First-principles data

one Pt atom on a free-standing 1H-MoSe2 sheet with a MoSe3 vacancy complex cut from the top side, three Se neighbours of the missing Mo being absent, adsorbed from below by r²SCAN+rVV10 (remark: this method missed its lab check) -> signed height from the midplane of the layer, positive above 0.11 Å
one In atom on free-standing monolayer 1H-MoSe2 with a vacancy of one Mo and three of its Se neighbours (cut from the upper face), where it lands from below by r²SCAN+rVV10 (remark: this method missed its lab check) -> signed height from the midplane of the layer, positive above -2.91 Å
one In atom on free-standing monolayer 1H-MoS2 with two neighbouring S vacancies in the upper face, where it lands from below by r²SCAN+rVV10 (remark: this method missed its lab check) -> signed height from the midplane of the layer, positive above -3.75 Å
one Cu atom on suspended single-layer 1H-TaS2 with one O substituting for S on the upper side, activated state for permeation through the membrane by rev-vdW-DF2 -> signed height from the midplane of the layer, positive above 0.23 Å, Bader charge of Cu 0.33 e, m_Hirshfeld(Cu) 0.00 μ_B, net magnetic moment (spin) 0 μ_B, nearest-neighbour Cu–O distance 2.01 Å, nearest-neighbour Cu–S distance 2.24 Å
one magnesium atom on an unsupported hexagonal BN monolayer with a 21.8° tilt boundary of five- and seven-membered rings, with B-B bonds, in its adsorbed configuration, reached from the upper face by r²SCAN+rVV10 (remark: this method missed its lab check) -> signed height from the midplane of the layer, positive above 2.96 Å
one Sb atom on free-standing monolayer 1H-WS2 with O in place of one S of the upper face, at the transition state for passing through by r²SCAN+rVV10 -> signed height from the midplane of the layer, positive above -0.28 Å, Bader charge of Sb 0.64 e, m_Hirshfeld(Sb) 0.05 μ_B, net magnetic moment (spin) 1 μ_B, nearest-neighbour Sb–S distance 2.35 Å, nearest-neighbour Sb–W distance 2.48 Å
Ta adatom on a free-standing InSe monolayer containing a single top-layer Se vacancy, in its adsorbed configuration, reached from the upper face by r²SCAN+rVV10 (remark: this method missed its lab check) -> signed height from the midplane of the layer, positive above 3.04 Å
single Ir atom on freestanding 1H-MoS2 monolayer with two adjacent S vacancies in the top S layer, in its adsorbed configuration, reached from the upper face by r²SCAN+rVV10 (remark: this method missed its lab check) -> signed height from the midplane of the layer, positive above 1.82 Å
Fe/1T-ZrS2 monolayer with one upper-face S monovacancy (one Fe atom, no substrate), in its adsorbed configuration, reached from the upper face by r²SCAN+rVV10 (remark: this method missed its lab check) -> signed height from the midplane of the layer, positive above 1.27 Å
one Ru atom on free-standing monolayer 1T-PtSe2 with one Se vacancy in the upper face, where it lands from below by r²SCAN+rVV10 (remark: this method missed its lab check) -> signed height from the midplane of the layer, positive above -2.77 Å
one Na atom on a free-standing 1H-MoS2 sheet with a MoS3 vacancy complex cut from the top side, three S neighbours of the missing Mo being absent, adsorbed from below by r²SCAN+rVV10 (remark: this method missed its lab check) -> signed height from the midplane of the layer, positive above -2.80 Å
Fe adatom on a free-standing GaSe monolayer containing a single top-layer Se vacancy, in the ground-state configuration by r²SCAN+rVV10 -> signed height from the midplane of the layer, positive above 0.19 Å, Bader charge of Fe 0.00 e, m_Hirshfeld(Fe) 1.96 μ_B, net magnetic moment (spin) 2 μ_B, nearest-neighbour Fe–Ga distance 2.32 Å
one Ag atom on free-standing monolayer 1H-WS2 with one S vacancy in the upper face, where it lands from below by r²SCAN+rVV10 (remark: this method missed its lab check) -> signed height from the midplane of the layer, positive above -3.44 Å
Na adatom on free-standing single-layer hexagonal BN with an SW defect, adsorbed from below by r²SCAN+rVV10 (remark: this method missed its lab check; the atom heals the defect) -> signed height from the midplane of the layer, positive above -3.63 Å
one Pt atom on suspended single-layer 1H-TaS2 with one O substituting for S on the upper side, adsorbed from below by rev-vdW-DF2 (remark: the same calculation in r2SCAN+rVV10 missed its lab check) -> signed height from the midplane of the layer, positive above -1.61 Å
single Cu atom on freestanding 1H-MoS2 monolayer with one S vacancy in the top S layer, in its adsorbed configuration, reached from the upper face by r²SCAN+rVV10 (remark: this method missed its lab check) -> signed height from the midplane of the layer, positive above 1.81 Å